{"compound": "CrAl₃", "space_group": "I4/mmm", "method": "LDA", "net spin moment [Bohr magnetons per atom]": 0.00}